| Formula | Symmetry | System | Method | Remark | Result |
|---|---|---|---|---|---|
| solute Mg at the Σ11 (332) [1-10] symmetric tilt boundary of a bcc Mo bicrystal | - | Mo-site substitution, solute areal density 1.07 nm⁻² | r2SCAN + Landauer transport | this method missed its lab check on pure metals' clean boundaries; may not be converged | solute-induced increase in specific grain boundary resistance 0 fΩ m²; areal resistance 0.914 fΩ m²; mean electron reflection probability 52.4 %; area-normalized Landauer conductance 0.5731 ×10¹⁵ S/m² |
| clean W(110) | - | reaction SiH2(NEt2)2 → SiH(NEt2)2* + H* (SiH2(NEt2)2 = bis(diethylamino)silane) at a full inhibitor layer of butanethiol (bound by BuSH → C4H9* + S* + ½ H2; 2.7 per nm²), 1.48 nm² surface unit cell | rev-vdW-DF2//r2SCAN+rVV10 | not checked against measurements; the inhibitors move aside, over an unknown barrier | final-state energy with products adsorbed, relative to reactants at infinite separation -0.74 eV |
| gold | No. 225 | shear displacement of 1/6[11-2] across the (111) slip plane, 2% biaxial compressive strain in the plane | PBEsol on r2SCAN geometries | not checked against measurements | γ_us (normal relaxation only) 46.3 mJ/m²; γ-surface energy at the full slip vector, atoms relaxed only perpendicular to the slip plane 5.0 mJ/m² |
| (110) face of silicon in which every outermost atom carries one hydrogen atom | - | reaction Si-H* + SiMe3(NMe2) → Si-SiMe3* + HNMe2 (SiMe3(NMe2) = (dimethylamino)trimethylsilane), 1.25 nm² surface unit cell | ωB97M-V//r2SCAN+rVV10 with a CCSD(T) cluster correction | r2SCAN+rVV10 missed its lab check on barriers; a higher saddle may lie on the way; the saddle covers only part of the step | transition-state energy relative to the separated reactants 1.21 eV |
| amorphous InGaZnO4 cooled from the melt at 270 K/ps | - | O atom (bonded to 2 Ga and 1 Zn; 2.21 Å from the defect) at interstitial H (charge +1; as a hydroxyl; nearest metals Zn at 2.5 Å, Zn at 2.5 Å, In at 2.7 Å, Ga at 3.0 Å and Ga at 3.0 Å) | r2SCAN | such values missed their lab check; a learned potential made the glass | C_Q (e²qQ/h) of ¹⁷O -3.88 MHz; quadrupole asymmetry parameter η 0.79 |
| Cu3Au-type Pt3Zn | - | - | RPBE//rev-vdW-DF2 | not checked against measurements | ΔE_f -0.32 eV atom⁻¹ |
| amorphous indium gallium zinc oxide with an atomic ratio of In:Ga:Zn = 2:3:1 | - | O atom (bonded to 2 In and 1 Ga; 3.97 Å from the defect) at interstitial H (charge -1; as a hydroxyl; nearest metals Zn at 2.5 Å, Ga at 2.6 Å, In at 2.8 Å, In at 2.9 Å and In at 3.0 Å) | LAK on r2SCAN geometries | such values missed their lab check; a learned potential made the glass; metals trap two of the electrons, and in HSE06 such forms are almost never as stable as charge +1; includes a lasting rearrangement of the glass; the sign means little, as η is near 1 | C_Q (e²qQ/h) of ¹⁷O -3.54 MHz |
| the reaction RhF6* + AlI2* → RhF5* + AlFI2* on Al/Rh-terminated RhAl(110) | - | - | optB88-vdW//rev-vdW-DF2 | this method puts whole depositions too far uphill; a pose with a barely broken bond is lower; a bond is so stretched that an adsorbate may be little more than its pieces | reaction energy relative to isolated adsorbed species, without coadsorbate interactions -4.61 eV |
| NiCl2 + SiH4 → Ni(SiH3)Cl + HCl (silylation, gas phase) | - | - | CCSD(T)//ωB97X-D3(BJ) | not checked against measurements; the saddle lies below the separated products; a large T1 diagnostic; its basis overbinds saddles with such heavy atoms, so the barrier is probably too low | TS enthalpy relative to isolated reactants (triplet surface, T = 298 K) 115.4 kJ mol⁻¹ |
| an isolated pair of neutral I and Hg atoms | - | lowest electronic state found, relative to the separate atoms | scalar-relativistic MP2 | not checked against measurements | interaction energy at a separation of 0.45 Å 6327.6 eV; interaction energy at a separation of 0.5 Å 4597.6 eV; interaction energy at a separation of 0.6 Å 2591.6 eV; interaction energy at a separation of 0.7 Å 1507.7 eV; interaction energy at a separation of 0.8 Å 914.9 eV; interaction energy at a separation of 0.9 Å 577.3 eV |
| Ge4Se3S | No. 2 | As at the Ge position (As_{Ge}), at the 2i position of the ordered alloy, a site surrounded by 1 S and 2 Se atoms at 2.53 Å on average | r2SCAN+rVV10 with HSE06 band edges | this method missed its lab check | transition level (-/+) above E_v 0.88 eV; transition level (-/+) below E_c 0.58 eV |
| Ir(111), with a quarter layer of O in fcc hollows (2×2) | - | C atom (bonded to O and 2 C) of intact adsorbed acetylacetone (enol), coverage 0.98 per nm² | RPBE ΔSCF on r2SCAN+rVV10 geometries | its lab check passed, but had no case like this; a bond of the surface opens | E_B(C 1s) (E_F = 0, calibrated to one experimental line) 285.57 eV |
| gaseous CFCl3 | - | name: trichlorofluoromethane | binary-encounter-Bethe (BEB) theory on Hartree-Fock orbitals with an ωB97M-V threshold | not checked against measurements | total electron-impact ionization cross section at 12 eV 0.0330 Å²; total electron-impact ionization cross section at 15 eV 0.837 Å²; total electron-impact ionization cross section at 20 eV 3.12 Å²; total electron-impact ionization cross section at 30 eV 6.69 Å²; total electron-impact ionization cross section at 50 eV 9.98 Å²; total electron-impact ionization cross section at 70 eV 10.9 Å² |
| V_O in a-In-Ga-Zn-O (In:Ga:Zn = 1:3:2) | - | independent structural model 6 with 168 atoms | HSE06 + transition-state theory with r2SCAN prefactors | a learned potential made the glass; not checked against measurements | log10 of the defect diffusion coefficient in cm²/s at 100 °C, with the Fermi level at the CBM and trapping at charge 0 -28.4; log10 of the defect diffusion coefficient in cm²/s at 200 °C, with the Fermi level at the CBM and trapping at charge 0 -22.9; log10 of the defect diffusion coefficient in cm²/s at 300 °C, with the Fermi level at the CBM and trapping at charge 0 -19.3; log10 of the defect diffusion coefficient in cm²/s at 400 °C, with the Fermi level at the CBM and trapping at charge 0 -16.8 |
| gas-phase dissociative ionization e⁻ + TiCpMe → TiMe⁺ + Cp + 2 e⁻ | - | - | ωB97M-V//ωB97X-D3(BJ) | not checked against measurements; unsure, as CCSD(T) disagrees | thermodynamic threshold (T = 0 K) 10.59 eV |
| isolated neutral Si–Ga diatomic system | - | state: lowest found, energy reference: free atoms | scalar-relativistic MP2 | not checked against measurements | interaction energy at a separation of 0.5 Å 854.1 eV; interaction energy at a separation of 0.7 Å 283.6 eV; interaction energy at a separation of 0.8 Å 165.4 eV; interaction energy at a separation of 0.9 Å 101.0 eV; interaction energy at a separation of 1 Å 64.50 eV; interaction energy at a separation of 1.1 Å 42.27 eV |